DFT results

crystal & symmetry & system & theory & remark & result \\
\hline
amorphous phase of InGaZnO₄ (3 K/ps quench) & - & In atom (bonded to 6 O; 2.78 Å from the defect) at an O vacancy (charge +2; the missing O was bonded to 2 In, 1 Ga and 1 Zn; nearest metals In at 2.0 Å, Zn at 2.1 Å, Ga at 2.3 Å, In at 2.8 Å and In at 2.8 Å) & LAK on r2SCAN geometries & such values missed their lab check, which had only other elements; a learned potential made the glass; includes a lasting rearrangement of the glass & indium-115 quadrupolar coupling C_Q 323 MHz \\
hydroxylated α-cristobalite SiO₂(101) (single silanols, 4.9 OH/nm²) & - & O atom (in C6H18N3O3Sn; bonded to O and C; accepting an H bond from O) of the adsorbed product of the step O-Sn(NMe2)3* + O3 → O-Sn(NMe2)2(NMeCH2-OOOH)* (earlier: Sn(NMe2)4 binds at O-H and loses NMe2 as HNMe2), coverage 0.61 per nm² & r2SCAN on r2SCAN+rVV10 geometries & the product may have lower forms; less sure, as electrons probably drifted into a level that the hole pulls down & Bader atomic charge q(O) in the core-hole final state, hole charge counted -0.33 e; core-hole-induced increase in the adsorbate's Bader electron count (overestimates CT) 0.09 \\
monoclinic HfO₂ & P2₁/c & boron atom occupying a hafnium lattice site, net spin 2 μB at charge +1 and 1 μB at charge 0 & HSE06 & it has rearranged away from the named sites; the same atoms are lower as another defect; the carrier changes its orbital on the way; the host also self-traps holes; from an extrapolated curve; such barriers missed their lab check, and real ones can be far lower & classical hole-capture energy barrier from the crossing of the configuration-coordinate curves, initial charge 0 0.11 eV; non-radiative hole-capture barrier by Marcus theory, starting from charge state 0 0.12 eV \\
clean (2 × 1) Si(001) surface & - & band of the bend of SiH bonded to C and two Si (the lower in wavenumber of 2 such; one mode per cell) at the reacting site after the step SiH4(g) → SiH3* + H* (at the two atoms of one dimer (bare Si and bare C)), 2.4 nm² cell & PBEsol & not checked against measurements; the product may have lower forms & IR band intensity per simulation cell (electric field along the surface normal) 0.0 km/mol \\
CHCO(a) → CH(a) + CO(a) on the ruthenium (10-15) surface & - & - & rev-vdW-DF2 & - & length of the breaking C-C bond at the TS 1.63 Å; abs(ν_imag) at the TS, rigid slab 248 1/cm; net QTAIM charge on the adsorbate in the transition state -0.66 e; zero-point energy contribution to the forward activation barrier -0.04 eV \\
MoCp(CO)2 adsorbed on Mo(110) & - & - & r2SCAN+rVV10//rev-vdW-DF2 & the same calculation in rev-vdW-DF2 missed its lab check & formation energy referenced to solid Mo and gas-phase CH₄, H₂O and H₂ 5.68 eV \\